bare (0001) surface of α-Al₂O₃, surface Al atom (bonded to 3 O, and to Si of the adsorbate; 0.5 Å above the adsorbate-free surface's top heavy atom) beside intact adsorbed SiH2, coverage 0.73 per nm²; HSE06 ΔSCF on r2SCAN+rVV10 geometries (remark: its lab check passed, but had no case like this; its calibration, in a metal, may not carry over; at best metastable, as a reacted form is lower); core-level Al 2p3/2 binding energy (from the vacuum level of the adsorbate-free surface, calibrated to one measured line): 78.23 eV
AlN(0001) with 75% F coverage relative to the top-layer Al sites, surface Al atom (bonded to 3 N, and to C of the adsorbate; 1.7 Å below the adsorbate-free surface's top heavy atom) beside intact adsorbed InMe3, coverage 1.00 per nm²; PBEsol ΔSCF on r2SCAN+rVV10 geometries (remark: its lab check passed, but had no case like this; the slab has an unscreened polarization field; partly dissociated, with a bond stretched by over 18%; the slab's own field lowers the top's lines by roughly 0.55 eV against the substrate's; its calibration, in a metal, may not carry over; at best metastable, as a reacted form is lower; a bond of the surface opens); core-level Al 2p3/2 binding energy (from the vacuum level of the adsorbate-free surface, calibrated to one measured line): 79.21 eV